Calculated properties

Task: estimate the DFT-LDA result for AgInS2 (AIS) (P3m1) (remark: doubtful).
Answer: average Fermi velocity 2.407 10⁵ m/s

Task: estimate the DFT-LDA result for PbSn2Si (P2_1/m).
Answer: electronic DOS in a window of about ±0.2 eV centered on the Fermi energy 0.055 states/eV per atom

Q: What does revPBE give for a 2D form of ZrTe2 (zirconium ditelluride)?
A: The lowest ω_opt(Γ) (< 0 if imaginary) is 94.09 cm^-1.

Q: What does r²SCAN give for SnPbRb2F6 (P4/mmm) (lattice parameters set to Cs2PbSnF6 values)?
A: The theoretical lowest direct band-gap energy E_dir is 2.467 eV.